[r²SCAN] orthorhombic zirconium tin germanide ZrSnGe2 [Cmcm, #63]: magnetic moment per atom = 0.00 μB per atom